Ag₂S₃Sc₂Se (C2, no. 5) by DFT (r2SCAN) -> lowest ω_opt(Γ) (< 0 if imaginary) 25.17 cm-1, one-third of the trace of the high-frequency dielectric tensor 6.046, polarization-averaged long-wavelength refractive index 2.459